Calculated properties

| Formula | Space group | Functional | Result |
|---|---|---|---|
| ScTi2N | R-3m, rhombohedral | Meep, on r2SCAN | wire-grid ER (365 nm) 27.2 dB; optical transmittance of the wire grid at a wavelength of 365 nm 66 % |
| Mg4TeSe2S | P-4m2, tetragonal | r2SCANh | static dielectric constant ε0 6.8 |
| smithsonite (ZnCO3) | R-3c | r2SCAN+rVV10 | total magnetic moment per atom 0.00 μB per atom |
| CaZrN2 | R-3m | DFT-HSE06 | highest principal lattice thermal conductivity at room temperature from the Peierls–Boltzmann equation with the HSE06 hybrid functional 15.27 W/m-K |